Computed values

| Formula | Space group | System | Theory | Electron work function [eV] | measured |
|---|---|---|---|---|---|
| Ni2FeGa | Fm-3m | (100) surface, ending in 2 Ni over FeGa | DFT (r2SCAN) | 4.6 | - |
| orthorhombic Y2Zn3Ge | Fmmm | (111)-oriented surface, 2 Zn termination above 2 Y | DFT (r2SCAN) | 3.7 | - |
| cubic YPd2Bi | Fm-3m | (100)-oriented surface, a half-occupied layer of Pd termination above YBi | DFT (r2SCAN) | 4.0 | - |
| triclinic Zr7S12 | P-1 | (001)-oriented surface, 6 S termination above Zr and 4 Zr | DFT (r2SCAN) | 5.3 | - |
| Y4PtS2 | Cmcm | (100) surface, ending in Y4PtS2 over Y4PtS2 | DFT (r2SCAN) | 3.1 | - |
| orthorhombic LaSn2 | Cmmm | (001)-oriented surface, a half-occupied layer of Sn termination above La2Sn | DFT (r2SCAN) | 3.8 | - |
| Cr3SnN | P-4m2 | (110) surface, ending in 2 Cr over CrSnN | DFT (r2SCAN) | 3.7 | - |
| monoclinic Ca2GaGeP | P21/m | (10-1)-oriented surface, Ge termination above Ca | r2SCAN+rVV10 | 3.2 | - |
| orthorhombic Fe3Ni2Pd | Cmmm | (001)-oriented surface, Ni2Pd termination above 3 Fe | DFT (r2SCAN) | 4.5 | - |
| rhombohedral CuGeAsSe | R3m | (10-11)-oriented surface, Cu termination above As | DFT (r2SCAN) | 5.2 | - |
| cubic NbNi4Rh | F-43m | (100)-oriented surface, 2 Ni termination above Nb | DFT (r2SCAN) | 4.7 | - |
| rhombohedral Bi2AsTe | R-3m | (10-14)-oriented surface, Bi termination above AsTe | r2SCAN+rVV10 | 4.2 | - |
| orthorhombic RhBi3 | Pnma | (001)-oriented surface, Bi termination above Bi and Bi | r2SCAN+rVV10 | 3.9 | - |
| Cu2V6O15 | P-1 | (001) surface, ending in 2 V over 2 O | DFT (r2SCAN) | 4.3 | - |
| orthorhombic Sr5In2P6 | Pbam | (100)-oriented surface, P termination above Sr | r2SCAN+rVV10 | 3.1 | - |
| Sc3As2Te | P63/mmc | (10-11) surface, ending in Te (out of AsTe) over 2 Sc (out of 3 Sc), Sc, As (out of AsTe) and As | DFT (r2SCAN) | 3.6 | - |
| β-TiFeH | Pmma | (100)-oriented surface, TiFe termination above H | DFT (r2SCAN) | 4.5 | - |
| orthorhombic ordered ScSe0.25S0.75 | Cmmm | (201)-oriented surface, Sc termination above Sc2SeS3 | DFT (r2SCAN) | 2.7 | - |
| rhombohedral Sr2RuIrO6 | R-3 | (10-11)-oriented surface, O termination above SrO, O and Ru | DFT (r2SCAN) | 4.1 | - |
| ZrTi7N8 | Fm-3m | (100) surface, ending in ZrTi3N4 over Ti4N4 | DFT (r2SCAN) | 2.5 | - |
| hexagonal Mn2AlC | P63/mmc | (0001)-oriented surface, Mn termination above C | DFT (r2SCAN) | 4.7 | - |
| perovskite-type LuRh3B | - | (100)-oriented surface, LuRh termination above Rh2B | DFT (r2SCAN) | 4.0 | - |
| orthorhombic Y3MnB7 | Cmcm | (001)-oriented surface, Y termination above B | DFT (r2SCAN) | 2.9 | - |
| triclinic BiFeOTe2 | P1 | (01-1)-oriented surface, Te termination above Fe | DFT (r2SCAN) | 5.0 | - |
| half-Heusler MnIrSb | - | (100)-oriented surface, a half-occupied layer of Ir termination above MnSb | DFT (r2SCAN) | 4.5 | - |
| orthorhombic Ba3In4Sn4 | Immm | (001)-oriented surface, Sn termination above 2 In | DFT (r2SCAN) | 4.4 | - |
| orthorhombic SRO | Pnma | (010)-oriented surface, SrO termination above O | DFT (r2SCAN) | 2.0 | SrRuO3 (perovskite, Pnma): work function 5.2 eV |
| rhombohedral Mg13Ir3 | R-3c | (10-11)-oriented surface, Mg termination above Mg2Ir | DFT (r2SCAN) | 3.5 | - |
| hexagonal YPt2In | P63/mmc | (0001)-oriented surface, a half-occupied layer of Pt termination above In | DFT (r2SCAN) | 4.3 | - |
| tetragonal LiCa2C3H | P4/mbm | (110)-oriented surface, Li2H2 termination above Ca | DFT (r2SCAN) | 2.3 | - |
| tetragonal LaCo2As2 | I4/mmm | (101)-oriented surface, As termination above Co | DFT (r2SCAN) | 4.5 | - |
| hexagonal La2Ni2GeSi | P-6m2 | (0001)-oriented surface, a half-occupied layer of La termination above NiGe | DFT (r2SCAN) | 1.7 | - |